DFT results

Experimentally, BaH2 (C29, Pnma) has a density of 4.21 g/cm³.
Q: What does GGA-PBE give for BaH2 in Fm-3m?
A: The density is 3.630 g/cm³, the mean distance to the nearest neighbour is 2.746 Å, the lattice constant a is 6.341 Å and the mean distance from the H site to its 4 nearest neighbours is 2.746 Å.

Measurements on unstrained Cu (Fm-3m) find a density of 8900 kg/m³ (300 K).
Q: What does GGA-PBE give for copper (Cu) in Fm-3m, No. 225 (biaxially strained by -0.8% in the (001) plane)?
A: The density is 8.794 g/cm³, the mean distance to the nearest neighbour is 2.554 Å, the shortest distance from Cu to its first shell of neighbours is 2.554 Å, the longest distance from Cu to its first shell of neighbours is 2.578 Å and the strain normal to the (001) plane is 1.069 %.

In the lab, unstrained ZnSe (F-43m) shows a density of 5.26 g/cm³ (theoretical density).
Q: What does GGA-PBEsol give for sphalerite zinc selenide (biaxially strained by -1% in the (001) plane)?
A: The density is 5.394 g/cm³, the mean distance to the nearest neighbour is 2.435 Å, the shortest distance from Zn to its first shell of neighbours is 2.435 Å, the longest distance from Zn to its first shell of neighbours is 2.435 Å and the strain normal to the (001) plane is 1.199 %.

Q: What does GGA-PBEsol give for Fe4Se3F5 in Cmcm (remark: not the ground state)?
A: The density is 4.896 g/cm³, the mean distance to the nearest neighbour is 2.080 Å, the lattice constant a is 6.900 Å, the lattice constant b is 8.806 Å, the lattice constant c is 12.40 Å and the mean distance from the Se site to its 3 nearest neighbours is 2.394 Å.

Task: estimate the GGA-PBE result for Sn3Ge3P8 in R3.
Answer: density 4.230 g/cm³, mean distance to the nearest neighbour 2.421 Å, lattice constant a 12.17 Å, lattice constant c 7.540 Å and mean distance from the P site to its 3 nearest neighbours 2.477 Å

Q: What does r²SCAN give for PbSi5C2Ge4 in Cm, No. 8?
A: The density is 4.926 g/cm³, the mean distance to the nearest neighbour is 2.135 Å, the lattice constant a is 16.36 Å, the lattice constant b is 3.736 Å, the lattice constant c is 7.512 Å and the β of the conventional cell is 103.4 °.

Task: estimate the GGA-PBEsol result for Hf2GeSn in R3m.
Answer: density 10.64 g/cm³, mean distance to the nearest neighbour 2.743 Å, lattice constant a 3.563 Å, lattice constant c 23.34 Å and mean distance from the Hf site to its 4 nearest neighbours 2.750 Å

Task: estimate the PBE+D3(BJ) result for GeScSbSe4 in R3m, No. 160.
Answer: density 5.585 g/cm³, mean distance to the nearest neighbour 2.672 Å, lattice constant a 3.864 Å, lattice constant c 38.31 Å and mean distance from the Sc site to its 3 nearest neighbours 2.588 Å

Experiment gives SrZrO3 (Pm-3m) a density of 5.48 g/cm³ (cubic, theoretical (X-ray) density) and a = 4.154 Å (cubic perovskite, high-temperature phase, stable above 1360 K).
Task: estimate the r²SCAN result for cubic SrZrO3 in Pm-3m.
Answer: density 5.268 g/cm³, mean distance to the nearest neighbour 2.247 Å, lattice constant a 4.151 Å and shortest distance from Zr to another atom 2.075 Å

Q: What does GGA-PBEsol give for MnFePtNi5 in Imma, No. 74?
A: The density is 10.90 g/cm³, the mean distance to the nearest neighbour is 2.469 Å, the lattice constant a is 7.115 Å, the lattice constant b is 7.162 Å and the lattice constant c is 7.165 Å.

Q: What does GGA-PBE give for Cu4ScGa3O8 in P-3m1?
A: The density is 5.605 g/cm³, the mean distance to the nearest neighbour is 1.907 Å, the lattice constant a is 3.072 Å, the lattice constant c is 23.07 Å and the mean distance from the Sc site to its 6 nearest neighbours is 2.082 Å.

Task: estimate the GGA-PBE result for Ga4PAs3 in Pmm2.
Answer: density 4.831 g/cm³, mean distance to the nearest neighbour 2.439 Å, lattice constant a 4.023 Å, lattice constant b 8.050 Å, lattice constant c 5.674 Å and mean distance from the Ga site to its 4 nearest neighbours 2.462 Å

Q: What does GGA-PBEsol give for Se2MoO9 in Cmmm, No. 65?
A: The density is 4.204 g/cm³, the mean distance to the nearest neighbour is 1.817 Å, the lattice constant a is 6.906 Å, the lattice constant b is 12.34 Å, the lattice constant c is 3.689 Å and the mean distance from the Se site to its 6 nearest neighbours is 1.826 Å.

Q: What does GGA-PBEsol give for ScGaSi2O7 in C2?
A: The density is 3.933 g/cm³, the mean distance to the nearest neighbour is 1.704 Å, the lattice constant a is 6.330 Å, the lattice constant b is 8.297 Å, the lattice constant c is 4.650 Å and the β of the conventional cell is 102.1 °.

Measurements on SrHfO3 (perovskite) find a density of 7.74 g/cm³ (from unit-cell volume).
Q: What does GGA-PBEsol give for tetragonal perovskite strontium hafnate?
A: The density is 7.763 g/cm³, the mean distance to the nearest neighbour is 2.170 Å, the lattice constant a is 5.708 Å, the lattice constant c is 8.250 Å and the mean distance from the Hf site to its 6 nearest neighbours is 2.065 Å.

As measured, Mn2Sb (P4/nmm) has a density of 7 g/cm³ and a = 4.09, c = 6.57 Å (C38 type).
Task: estimate the GGA-PBE result for tetragonal dimanganese antimonide in P4/nmm, No. 129 (remark: not the ground state).
Answer: density 7.775 g/cm³, mean distance to the nearest neighbour 2.693 Å, lattice constant a 3.928 Å, lattice constant c 6.413 Å and mean distance from the Mn site to its first shell of neighbours 2.731 Å

Task: estimate the GGA-PBEsol result for Ba3Sc2O6 in I4/mmm.
Answer: density 5.524 g/cm³, mean distance to the nearest neighbour 2.195 Å, lattice constant a 4.121 Å and mean distance from the Sc site to its 5 nearest neighbours 2.064 Å

Task: estimate the LDA result for Sb3N5 in Imm2, No. 44.
Answer: density 7.220 g/cm³, mean distance to the nearest neighbour 2.037 Å, lattice constant a 3.202 Å, lattice constant b 12.62 Å, lattice constant c 4.954 Å and mean distance from the Sb site to its first shell of neighbours 2.056 Å

Task: estimate the PBE+D3(BJ) result for ReMoS3Se in P3m1, No. 156.
Answer: density 7.118 g/cm³, mean distance to the nearest neighbour 2.417 Å, lattice constant a 3.204 Å, lattice constant c 12.00 Å and mean distance from the Re site to its 6 nearest neighbours 2.391 Å

Q: What does GGA-PBEsol give for Ba2ZrTiO6 in P4mm, No. 99 (space group Cm before optimization)?
A: The density is 6.130 g/cm³, the mean distance to the nearest neighbour is 2.139 Å, the lattice constant a is 5.747 Å, the lattice constant c is 4.180 Å and the shortest distance from Ti to another atom is 1.809 Å.

As measured, Ge (Fd-3m) has a density of 5.35 g/cm³ (diamond type) and a = 5.657 Å (single crystal, p-type, net acceptors 3e16 cm-3).
Task: estimate the GGA-PBEsol result for alpha-germanium.
Answer: density 5.277 g/cm³, mean distance to the nearest neighbour 2.458 Å, lattice constant a 5.676 Å and mean distance from the Ge site to its 4 nearest neighbours 2.458 Å

Task: estimate the GGA-PBE result for Sc2GaAlN4 in Pmm2, No. 25.
Answer: density 4.172 g/cm³, mean distance to the nearest neighbour 2.006 Å, lattice constant a 3.473 Å, lattice constant b 4.465 Å, lattice constant c 6.227 Å and mean distance from the Sc site to its 5 nearest neighbours 2.163 Å

Q: What does GGA-PBEsol give for NaScTe2 in I4/mcm, No. 140?
A: The density is 4.505 g/cm³, the mean distance to the nearest neighbour is 2.969 Å, the lattice constant a is 8.049 Å, the lattice constant c is 7.352 Å and the mean distance from the Sc site to its 4 nearest neighbours is 2.803 Å.

Task: estimate the r²SCAN result for PbCaZr2O6 in I-42m, No. 121.
Answer: density 6.397 g/cm³, mean distance to the nearest neighbour 2.186 Å, lattice constant a 5.716 Å, lattice constant c 8.352 Å and mean distance from the Zr site to its 6 nearest neighbours 2.094 Å